At the r2SCAN meta-GGA level, tetragonal AlCr<sub>5</sub>V<sub>4</sub> (P4/mmm) shows an interband contribution to ε<sub>2</sub> at 0.5 eV of 56, an interband contribution to ε<sub>2</sub> at 0.75 eV of 28, an interband contribution to ε<sub>2</sub> at 1 eV of 13, an interband contribution to ε<sub>2</sub> at 1.25 eV of 10, an interband contribution to ε<sub>2</sub> at 1.5 eV of 15 and an interband contribution to ε<sub>2</sub> at 2 eV of 20.
According to r2SCAN meta-GGA, tetragonal C<sub>4</sub>ScTa<sub>4</sub> (I4/m) has an interband contribution to ε<sub>2</sub> at 0.5 eV of 50, an interband contribution to ε<sub>2</sub> at 0.75 eV of 43, an interband contribution to ε<sub>2</sub> at 1 eV of 34, an interband contribution to ε<sub>2</sub> at 1.25 eV of 30, an interband contribution to ε<sub>2</sub> at 1.5 eV of 27 and an interband contribution to ε<sub>2</sub> at 2 eV of 18.
According to r2SCAN meta-GGA, tetragonal Al<sub>2</sub>Sc<sub>5</sub>Sn (I4/mcm) has an interband contribution to ε<sub>2</sub> at 3 eV of 9.4 and an interband contribution to ε<sub>2</sub> at 5 eV of 7.4.
According to r2SCAN meta-GGA, hexagonal In<sub>2</sub>TcTh<sub>6</sub> (P-62m) has an interband contribution to ε<sub>2</sub> at 3 eV of 14 and an interband contribution to ε<sub>2</sub> at 5 eV of 6.6.
According to r2SCAN meta-GGA, Ca8Ag2Al (C2/m) has an interband contribution to ε<sub>2</sub> at 3 eV of 2.9 and an interband contribution to ε<sub>2</sub> at 5 eV of 2.8.
According to r2SCAN meta-GGA, tetragonal Ag<sub>3</sub>SnSr<sub>2</sub>Zn<sub>4</sub> (P-4m2) has an interband contribution to ε<sub>2</sub> at 0.5 eV of 108, an interband contribution to ε<sub>2</sub> at 0.75 eV of 57, an interband contribution to ε<sub>2</sub> at 1 eV of 32, an interband contribution to ε<sub>2</sub> at 1.25 eV of 29, an interband contribution to ε<sub>2</sub> at 1.5 eV of 22 and an interband contribution to ε<sub>2</sub> at 2 eV of 19.
According to r2SCAN meta-GGA, FeB-type BMn (Pnma) has an interband contribution to ε<sub>2</sub> at 0.5 eV of 45, an interband contribution to ε<sub>2</sub> at 0.75 eV of 38, an interband contribution to ε<sub>2</sub> at 1 eV of 40, an interband contribution to ε<sub>2</sub> at 1.25 eV of 38, an interband contribution to ε<sub>2</sub> at 1.5 eV of 35 and an interband contribution to ε<sub>2</sub> at 2 eV of 26.
At the r2SCAN meta-GGA level, monoclinic AuBa<sub>2</sub>Pd<sub>6</sub>Si (C2/m) shows an interband contribution to ε<sub>2</sub> at 3 eV of 11 and an interband contribution to ε<sub>2</sub> at 5 eV of 4.7.